First-principles data

Pt substituting for Cu in CsCu3O2 (P-3m1) (5.56% Pt) was studied in SCAN+rVV10, where its largest spin moment on one atom equals 0.290 μB.
Within HSE, BaCa3Sr2Fe2O12 (No. 81) is found to have a largest spin moment on one atom of 2.710 μB.
KNaRu2O6 (No. 15) was studied in r2SCAN+D3(BJ) (remark: not the ground state), where its largest spin moment on one atom equals 0.482 μB.
Within N12, H2MnOCl2 (No. 62) is found to have a largest spin moment on one atom of 4.441 μB.